## ReFe2Si (Fm-3m, No. 225), on the lattice of MnFe2Si
WC results
total magnetic moment per atom: 0.63 μB/atom

## ordered Ge0.25Si0.75C (Pmm2, No. 25), at 1 GPa
rev-vdW-DF2 results
atomic volume: 11.3 Å^3/atom

## Cs2PdBr4 (cesium tetrabromopalladate) (P4/mmm, No. 123)
r²SCAN results
formation energy from the elements: -1.50 eV atom⁻¹

## Ta5Ge3 (I4/mcm, No. 140), +3.6% biaxial strain in the (001) plane
GGA-PBEsol results
lattice constant a: 6.839 Å
cell length c: 11.63 Å
mass per unit volume: 13.71 g cm⁻³
avg. NN distance rNN: 2.668 Å
shortest Ge nearest-neighbour distance: 2.647 Å
longest Ge bond length in the first coordination shell: 2.907 Å
observed: unstrained Ta5Ge3 (α, tetragonal, I4/mcm): a = 6.6, c = 12.01 Å